At the HSEsol level, Mg₄O₈SiTi (P3m1) shows a calculated smallest direct gap of 6.224 eV.